a C vacancy near the SiO₂/4H-SiC interface, with SiO₂ on both polar faces (6.4 Å beneath the SiO₂-covered (0001) Si face of 4H-SiC, interface 1, site coordinated to 4 Si) was studied in HSE06 (remark: one site in one model), where its spin-only total magnetic moment of the supercell, charge state -1 equals 1 μB, its shortest Si-Si distance across the vacancy in charge state -1 equals 2.54 Å and its max. Hirshfeld spin per atom (Si, q = -1) equals 0.21 μB.